| Crystal | Symmetry | Case | Theory | Remark | Formation energy E_f [eV] |
|---|---|---|---|---|---|
| Ca2RuZn3 | R-3m | neutral calcium antisite on the ruthenium site, 24-atom cell, from the pure elements | SG4 | doubtful: it includes the strain energy of another functional's geometry | 1.55 |
| Ca3Pt4Ga4 | I-42m | neutral Ca vacancy (site 1 of 2), 33-atom cell, from the pure elements | DFT (r2SCAN) | - | 2.68 |
| Nb10Ge7 | P-31m | neutral vacancy on the niobium sublattice (site 3 of 3), 34-atom cell, Nb-rich | hybrid DFT (HSE06) | doubtful: it includes the strain energy of another functional's geometry | 1.87 |
| Ga5AlAs5Sb | Pm | neutral interstitial fluorine, 24-atom cell, from the pure elements | vdW-DF2 | doubtful: it includes the strain energy of another functional's geometry | -2.61 |
| Pd6Au5Al | Immm | neutral vacancy on the gold sublattice (site 2 of 3), 24-atom cell, from the pure elements | DFT-LDA | doubtful: it includes the strain energy of another functional's geometry | 2.01 |
| Fr2PdBr6 | Fm-3m | neutral vacancy on the bromine sublattice, 36-atom cell, from the pure elements | DFT (PBEsol) | - | 0.98 |
| Co2Pt6Ni | Fmmm | neutral cobalt antisite on the platinum site (next to 2 Co, 2 Ni and 8 Pt), 27-atom cell, from the pure elements | DFT (r2SCAN) | - | 0.13 |
| TiIr2Ga | I4/mmm | neutral B interstitial, 32-atom cell, from the pure elements | r2SCAN+SOC | doubtful: it includes the strain energy of another functional's geometry | 1.86 |
| AgMnTiS4 | Imma | neutral titanium antisite on the manganese site, 28-atom cell, from the pure elements | DFT (PBEsol) | - | -2.29 |
| Ti6NiBi2 | P31m | neutral interstitial oxygen, 27-atom cell, from the pure elements | DFT (r2SCAN) | - | -4.21 |
| Pt6PdSn | P4/mmm | neutral tin antisite on the platinum site (next to 4 Pd and 8 Pt), 32-atom cell, from the pure elements | DFT (PBEsol) | doubtful | -1.25 |
| Sr2Pt3NiAl4 | P-4m2 | neutral Al vacancy (site 2 of 3), 30-atom cell, from the pure elements | DFT (r2SCAN) | - | 2.09 |
| Y4MnGe8 | Pmm2 | neutral Mn-on-Y antisite (site 4 of 4), 26-atom cell, from the pure elements | DFT (r2SCAN) | doubtful | 3.20 |
| Bi2Sb4Se3Te6 | P3m1 | neutral Bi vacancy (next to 3 Se and 3 Te), 45-atom cell, from the pure elements | r2SCAN+rVV10 | - | 2.24 |
| Ca3Cu7Ga2 | C2/m | neutral copper antisite on the gallium site, 36-atom cell, from the pure elements | DFT (PBEsol) | - | 0.54 |
| RbK3Na2As2 | P3m1 | neutral Na-on-K antisite (next to 4 As, 3 K, 3 Na and 1 Rb), 32-atom cell, from the pure elements | PET-OMat-S (machine-learned potential) | - | 0.05 |
| Pd12CuSn3 | P4/mmm | neutral Pd vacancy (site 3 of 5), 32-atom cell, from the pure elements | DFT (r2SCAN) | - | 1.01 |
| SrCu2B2O6 | I4/mcm | neutral interstitial oxygen, 44-atom cell, from the pure elements | DFT (r2SCAN) | not the ground state | 0.91 |
| ZrFe6P4 | P-6m2 | neutral vacancy on the phosphorus sublattice (9-fold site), 33-atom cell, from the pure elements | DFT (PBEsol) | - | 5.11 |
| AgCuIn4 | Cccm | neutral vacancy on the indium sublattice (site 2 of 2), 36-atom cell, from the pure elements | DFT (PBEsol) | - | 0.79 |
| CaPd2Sn | P6_3/mmc | neutral vacancy on the palladium sublattice, 32-atom cell, from the pure elements | r2SCAN+rVV10 | - | 1.12 |
| HgZn5Te6 | P3m1 | neutral Te vacancy (site 4 of 6), 36-atom cell, from the pure elements | DFT (PBEsol) | - | 1.42 |
| Y3IrPtAgIn3 | P3 | neutral In interstitial, 27-atom cell, from the pure elements | DFT (r2SCAN) | - | 2.19 |
| La2Au4AgGe3 | P-4m2 | neutral Ge vacancy (5-fold site), 30-atom cell, from the pure elements | r2SCAN-L | doubtful: it includes the strain energy of another functional's geometry | 0.08 |
| BaPd2Ag4 | I4/mmm | neutral vacancy on the palladium sublattice, 28-atom cell, from the pure elements | hybrid DFT (HSE06) | doubtful: it includes the strain energy of another functional's geometry | 1.71 |
| TiPtSe3Te | P3m1 | neutral interstitial hydrogen, 24-atom cell, from the pure elements | MS-B86bl | doubtful: it includes the strain energy of another functional's geometry | 1.04 |
| Sr3ScTi2O9 | P-3m1 | neutral vacancy on the strontium sublattice (site 2 of 2), 30-atom cell, from the pure elements | DFT (PBEsol) | - | 9.09 |
| Ag2RhCl6 | R-3 | neutral vacancy on the silver sublattice, 36-atom cell, from the pure elements | rVV10 | - | 1.29 |
| Hf3TiSe4Te4 | P3m1 | neutral hafnium antisite on the tellurium site (site 4 of 4), 36-atom cell, from the pure elements | BEEF-vdW | doubtful: it includes the strain energy of another functional's geometry | 3.27 |
| Y3Pd2 | P4/mbm | neutral Pd-on-Y antisite (4-fold site), 30-atom cell, Pd-rich | hybrid DFT (HSE06) | doubtful: it includes the strain energy of another functional's geometry | -2.59 |
| ZnIn2GeO6 | R3 | neutral interstitial copper, 40-atom cell, from the pure elements | rev-vdW-DF2 | doubtful: it includes the strain energy of another functional's geometry | 3.92 |
| RhIn5 | Pmma | neutral N interstitial, 24-atom cell, Rh-rich | DFT (r2SCAN) | - | 1.08 |